First-principles data

Calculations on NiAg2Al3 (P3m1, #156) (on the lattice of NiAg2In3) with PBEsol+DMFT yield a long-time d-shell moment in the paramagnet (maximum over sites) of 0.087 Bohr magnetons, an instantaneous d-shell moment (maximum over sites) of 0.956 Bohr magnetons and a quasiparticle mass enhancement factor m*/m_b of 1.169.